DFT results

r2SCAN+rVV10 run on CoCl2(10-14) with one added CoCl2 unit, reaction CoI* + Cl* → CoClI(g) at the added Co atom (originally bonded to 4 Cl), cell area 1.49 nm² (remark: not checked against measurements) finished: etch product desorption energy = 1.54 eV
LAK with a full core hole on r2SCAN geometries run on a-GaZnO (Ga:Zn = 2:1), O atom (neighbours Ga at 1.85 Å (which has 5 O), Ga at 1.86 Å (4 O), Zn at 2.05 Å (5 O)), quenched structure 3, no defects, broadening of 1 eV, energy axis shifted so the ZnO peak matches experiment (remark: such values missed their lab check; a learned potential made the glass) finished: rising-edge energy at 0.25 Mb in the O K-edge absorption spectrum = 532.43 eV, centre of gravity of the oxygen K-edge X-ray absorption spectrum over 528–548 eV = 538.64 eV, O K-edge XANES peak energy (peak 1 of 3) = 534.8 eV, energy of the 2nd of 3 maxima in the oxygen K-edge X-ray absorption spectrum = 537.6 eV, E_peak (O K-edge absorption, peak 3 of 3) = 545.4 eV
r2SCAN+rVV10 run on isolated Re adatom on fully H-terminated diamond(111), one H per top C atom (remark: this method missed its lab check on barriers; it may desorb before it hops; the adatom is metastable, as it's lower once it enters or rearranges the surface; it may sink or react before it hops; it has partly or wholly broken a bond of the surface; assumes that the spin changes freely along the path) finished: ΔE_hop, easy direction = 1.014 eV
HSE06 on r2SCAN+rVV10 geometries run on substrate-free Hf0.5Zr0.5O2 film 6 cation layers thick, cut parallel to the (110) plane of the tetragonal P42/nmc crystal, planes indexed in a 3.6 × 3.6 × 5.2 Å lattice, alternating hafnium and zirconium planes, NH replacing oxygen at 2 site(s) per 26 Å² on each face (remark: not checked against measurements; the bare film is only metastable; it may have no barrier to the lower form; sensitive to the arrangement of H; only metastable) finished: ionization energy shift with respect to the bare film (referenced to the bulk band edge, average of both faces) = -2.20 eV
PBEsol on HSE06 geometries run on wurtzite AlN [P63mc], B on Al's site next to Sc on Al's site, charge +1, spin 1/2, about Cs symmetry, nucleus: B with 3 N at 1.48 to 1.53 Å, part of the defect, 2.77 Å from the atom with the most spin finished: isotropic hyperfine parameter a for ¹¹B = 1.33 MHz, dipolar hyperfine coupling T of ¹¹B (A∥ = a_iso + 2T) = 0.62 MHz, ¹¹B quadrupolar coupling constant CQ = 3.36 MHz, atomic spin population (Voronoi partitioning) = 0.003 electrons
r²SCAN run on SrTiO3 in the cubic Pm-3m structure with 6.25% of the Ti atoms replaced by Sb (1.0×10²¹ cm⁻³), neutral dopants in a periodic supercell, undoped r2SCAN lattice parameters, without SOC (remark: not checked against measurements; forms that distort the whole host were lower) finished: EF − E_CBM = 0.152 eV
optB88-vdW//rev-vdW-DF2 run on surface reaction cyclo[CH(O)CHCH2CH2CHCH](ads) → cyclo[CH(O)CHCHCH2CHCH](ads) + H(ads) on Ir(100) (remark: not checked against measurements) finished: reaction energy for separately adsorbed reactants and products = -0.48 eV
HSE run on an As vacancy with added NH near the interface of Al2O3 on As-terminated In0.5Ga0.5As(001), 1.1 Å into the In0.5Ga0.5As from interface 1, the upper As-terminated (001) face of In0.5Ga0.5As against Al2O3 (remark: one site in one model; includes a wider rearrangement of the stack; not checked against measurements) finished: EB vs. free NH radical, positive if bound, constant charge 0 = 4.45 eV, EB vs. free NH radical, positive if bound, constant charge -1 = 5.03 eV
HSE run on V_N + F near the HfO2/GaN(0001) interface, at a depth of 1.5 Å in GaN, measured from interface 1 between its Ga face (0001) and HfO2 (remark: one site in one model; the defect moves or rebonds away from this site; includes a wider rearrangement of the stack; not checked against measurements) finished: ΔE_rxn for passivation at EF = (EC + EV)/2 of GaN (molecular F2 reservoir, negative = exothermic) = -3.10 eV, defect passivation reaction energy from HF evolving 1/2 H2, exothermic negative, EF at midgap of GaN = -0.20 eV
HSE06 ΔSCF on r2SCAN+rVV10 geometries run on hydroxylated α-quartz SiO2(0001) (9.7 geminal OH/nm²), Ga atom (bonded to 3 Cl, and to O of the surface) of intact adsorbed GaCl3, surface coverage 0.70 nm⁻² (remark: its lab check passed, but had no case like this; its calibration, in a metal, may not carry over) finished: BE(Ga 2p3/2) relative to E_vac of the surface prior to adsorption (single-line experimental calibration) = 1124.50 eV
r²SCAN run on amorphous mixed oxide of indium, gallium and zinc in the atomic proportions 1:4:1, 12 Zn atoms, undefected host, quenched structure no. 5 (remark: not checked against measurements; a learned potential made the glass) finished: σ of the initial-state Zn 1s CLS over atoms = 0.32 eV, most negative Zn 1s core-level binding-energy shift from the average (initial-state approximation) = -0.64 eV, maximum initial-state Zn 1s binding-energy shift relative to the mean over these atoms = 0.33 eV
PBE0-D3(BJ)//ωB97X-D3(BJ) run on gas-phase dissociative ionization e⁻ + Ti(NHMe)(NMe2)3 → Ti(NHMe)(NMe2)2 + NMe2⁺ (rearranged) + 2 e⁻ (remark: not checked against measurements) finished: thermochemical threshold at 0 K = 9.10 eV
GGA-PBEsol run on diffusion of the Si vacancy along the coincidence interface of C54 TiSi2(001) with N-terminated TiN(111), matched at 7:19 surface cells, rotated by 4.2°, TiN strained by -3.1% and -3.6%, with a the shortest axis and c the longest (remark: the same calculation in r2SCAN missed its lab check; an idealized interface) finished: segregation energy of the defect from the TiSi2 lattice interior (negative = trapped at the boundary) = -3.08 eV
PBEsol on r2SCAN+rVV10 geometries run on substrate-free ZrO2 film 6 cation layers thick, cut parallel to the (101) plane of the tetragonal P42/nmc crystal, indexed on a 3.6 × 3.6 × 5.2 Å cell, 2 H2O adsorbed on each face, 2 Gd substituting for Zr and 1 O vacancy per 45 Å² cell, dopants in the central layers (remark: not checked against measurements; sensitive to the arrangement of H) finished: abs. change in face-to-face E_vac offset (doped vs. undoped) = 0.33 eV
r²SCAN run on wurtzite beryllium monoxide, interstitial Au diffusion, path: the lowest for long-range travel within one plane, charge +1 (remark: a rival form or path lies close; not checked against measurements) finished: pressure derivative of the migration barrier, dE_m/dP = 2.0 Å^3, ∂Em/∂ε_biax in the (001) plane, tensile strain positive = 82 meV/%, smallest signed change in migration barrier per unit tensile strain over all orientations, uniaxial stress along [100] = -10 meV/%, max. dE_m/dε over orientations (uniaxial stress ∥ [100], tensile ε > 0) = 85 meV/%
r2SCAN-D4/SMD//B3LYP-D4 run on the aqueous cleavage of the Ge-H bond of GeH(SiH3)2-H (a cluster model of SiGe) by NH2O⁻, 3 further explicit waters, etchant at 1 mol/L, direct path with no adduct (remark: this method missed its lab check; ωB97M-V's barriers for Ge and SiGe are far above those from measured etch rates) finished: free energy of activation ΔG_act (25 °C, max. rise from reactants or any prior minimum) = 112.8 kJ mol⁻¹, base-10 logarithm of the per-bond Eyring rate in s⁻¹ at 25 °C and an etchant concentration of 1 mol L⁻¹ = -7.0